First-principles data

Hf3ZrO8 (P1) was studied in GGA-PBEsol, where its electron effective mass equals 1.84 m_e.
LiAg2Br3 (Cmmm) was studied in GGA-PBE, where its electron effective mass equals 0.22 m_e.
Within PBE+D3(BJ), a 2D sheet of BiSbTe3 (P2/m) (2 layers) is found to have an electron effective mass of 0.09 m_e.
ordered Cs0.75Rb0.25H (Pm-3m) was studied in GGA-PBE, where its electron effective mass equals 0.49 m_e.
orthorhombic GeS was studied in GGA-PBE, where its electron effective mass equals 0.26 m_e.
YTaBr8 (P2) was studied in PBE+D3(BJ), where its electron effective mass equals 1.69 m_e.
ScInO3 (R3c) was studied in LAK, where its electron effective mass equals 0.40 m_e.
Na2Ba6BiSbO12 (R-3) was studied in GGA-PBE, where its electron effective mass equals 0.75 m_e.
Within GGA-PBE, HfZrTiGeO8 (Pmmm) is found to have an electron effective mass of 0.40 m_e.
Within GGA-PBE, La3ScO6 (R3) is found to have an electron effective mass of 0.79 m_e.
Within AM05, Ti4PdPt3Sn4 (P-43m) is found to have an electron effective mass of 1.39 m_e.
MoSeTe (P-3m1) was studied in PBE+D3(BJ), where its electron effective mass equals 0.54 m_e.
Within GGA-PBE, LaScNb2O8 (I-4) (remark: doubtful) is found to have an electron effective mass of 2.15 m_e.
Within GGA-PBEsol, TaFeBi (F-43m) is found to have an electron effective mass of 0.37 m_e.
2H β-GaSe was studied in LDA (VWN), where its electron effective mass equals 0.09 m_e. Experimentally, it has an electron mass of 0.5 m_e (hexagonal, in the basal plane).
LiCuHgI4 (P222) was studied in GGA-PBE (remark: doubtful), where its electron effective mass equals 0.27 m_e.
ordered Al0.75In0.25GaO3 (P-3m1) was studied in GGA-PBE, where its electron effective mass equals 0.30 m_e.
Within WC, Cd2PbHg3S3Se3 (P31m) is found to have an electron effective mass of 0.07 m_e.
ordered Hf0.5Ti0.5S2 (Pc) was studied in r²SCAN, where its electron effective mass equals 0.95 m_e.
ScAgP2S6 (P-31c) was studied in PBE+D3(BJ), where its electron effective mass equals 2.33 m_e.
A 2D sheet of W2MoS3Se3 (Cm) (2 layers) was studied in PBE+D3(BJ) (remark: doubtful), where its electron effective mass equals 0.68 m_e.
ordered CdS0.25Se0.25Te0.5 (Pmm2) was studied in LDA, where its electron effective mass equals 0.04 m_e.
A 2D sheet of 2H-PbI2 (2 layers) was studied in r²SCAN+D3(BJ), where its electron effective mass equals 0.27 m_e.
Within r²SCAN, Cd6SeSTe4 (P3) is found to have an electron effective mass of 0.10 m_e.